Calculated properties

Compound  Symmetry  Method  Minimum direct band gap (QSGW) [eV]
CuScSe2  P3m1  QSGW  2.57
SrHgO2  No. 166  QSGW  6.43
Sc2CBr2  No. 166  QSGW  2.57